Calculated properties

Compound	Symmetry	Case	Method	Remark	Result
ordered Cs0.5Li0.5I	P4/nmm	uniaxial strain ε = -3% along [001]	PET-OMat-S (machine-learned potential)	-	E_strain 2.552 meV atom⁻¹; uniaxial stress σ (positive in tension) -0.664 GPa
Mg2Zn3S4Te	R3m	+1.5% (0001) biaxial strain, out-of-plane dimension fixed	LDA	-	E_strain 4.456 meV atom⁻¹; average in-plane stress (tensile positive) 2.092 GPa
Sn2O3	P2_1/c	(001) biaxial strain, ε = -0.75%	r²SCAN+D3(BJ)	-	E_strain 1.095 meV atom⁻¹; average in-plane stress (tensile positive) -1.699 GPa
Pd2CuSn	I4/mmm	(010) biaxial strain, ε = -1.5%	MACE-MPA-0 (machine-learned potential)	-	E_strain 3.816 meV atom⁻¹; average in-plane stress (tensile positive) -2.535 GPa
ZnO	-	uniaxial strain ε = +0.5% along [1-100]	r²SCAN	-	E_strain 0.110 meV atom⁻¹; uniaxial stress σ (positive in tension) 0.600 GPa
Sr2Sb2O2S3	C2/m	(001) biaxial strain, ε = -2.4%	PBEsol+D3	-	E_strain 9.635 meV atom⁻¹; average in-plane stress (tensile positive) -3.229 GPa
ZrGeO4	Cmmm	(001) biaxial strain, ε = +1.5%	MACE-MPA-0 (machine-learned potential)	-	E_strain 4.828 meV atom⁻¹; average in-plane stress (tensile positive) 4.392 GPa
Ga2AlN3	I-4m2	-2.25% (110) biaxial strain, out-of-plane dimension fixed	MS2	-	E_strain 18.25 meV atom⁻¹; average in-plane stress (tensile positive) -11.23 GPa
Bi3AsSe6	R3m	+2% biaxial strain in the (0001) plane	r²SCAN+D3(BJ)	-	E_strain 6.174 meV atom⁻¹; average in-plane stress (tensile positive) 1.769 GPa
YInO3	Pnma	+2.25% shear strain between [001] and [010]	r²SCAN	-	E_strain 1.049 meV atom⁻¹; shearing stress (τ) 1.160 GPa
Ba2TlTaO6	Fm-3m	+1.6% uniaxial strain along [001]	r²SCAN	-	E_strain 1.979 meV atom⁻¹; uniaxial stress σ (positive in tension) 2.597 GPa
BaCu3O4	Cmmm	+4.5% uniaxial strain along [001], other dimensions held	GGA-PBEsol	doubtful: two programs disagree under PBEsol	E_strain 5.729 meV atom⁻¹
K2MgGeSe4	I-42m	(110) biaxial strain, ε = +2.4%	LDA	-	E_strain 5.521 meV atom⁻¹; average in-plane stress (tensile positive) 1.394 GPa
ordered Mg0.5Zn0.5O	P-6m2	+3% (10-10) biaxial strain, out-of-plane dimension fixed	r²SCAN	-	E_strain 18.58 meV atom⁻¹; average in-plane stress (tensile positive) 8.564 GPa
GaAlNAs	R3m	applied [0001]–[11-20] shear of +1.2%	PET-MAD-S 1.6 (machine-learned potential)	-	E_strain 0.336 meV atom⁻¹; shearing stress (τ) 0.582 GPa
K3TaSeTe3	R3m	uniaxial strain ε = +2.4% along [1-100]	r²SCAN	-	E_strain -0.256 meV atom⁻¹; uniaxial stress σ (positive in tension) -0.050 GPa
Ca3SiO	Imma	uniaxial strain ε = -2.4% along [010]	GGA-PBEsol	-	E_strain 4.596 meV atom⁻¹; uniaxial stress σ (positive in tension) -3.146 GPa
3C-SiC	-	(111) biaxial strain, ε = +1%	WC	-	E_strain 3.653 meV atom⁻¹; average in-plane stress (tensile positive) 5.700 GPa
HfSn2PtS8	C2/m	+3% biaxial strain in the (100) plane, other dimensions held	PET-OMAD-S (machine-learned potential)	-	E_strain 9.957 meV atom⁻¹; average in-plane stress (tensile positive) 2.249 GPa
beta-MoB	Cmcm	+1.6% (001) biaxial strain, out-of-plane dimension fixed	MACE-MPA-0 (machine-learned potential)	-	E_strain 13.80 meV atom⁻¹; average in-plane stress (tensile positive) 12.70 GPa
Cd2Hg2ZnSe5	R3m	+1.2% biaxial strain in the (10-10) plane	GGA-PBEsol	-	E_strain 1.734 meV atom⁻¹; average in-plane stress (tensile positive) 0.866 GPa
A-type Y2O3	P-3m1	+1.5% uniaxial strain along [1-100]	PET-MAD-S 1.6 (machine-learned potential)	-	E_strain 0.582 meV atom⁻¹; uniaxial stress σ (positive in tension) 0.839 GPa
ordered GaP0.75As0.25	P3m1	+1% (11-20) biaxial strain, out-of-plane dimension fixed	GFN1-xTB (tight binding)	-	E_strain 2.227 meV atom⁻¹; average in-plane stress (tensile positive) 1.530 GPa
Föppl-structure LiO	-	uniaxial strain ε = -0.5% along [11-20]	r²SCAN	-	E_strain 0.124 meV atom⁻¹; uniaxial stress σ (positive in tension) -0.703 GPa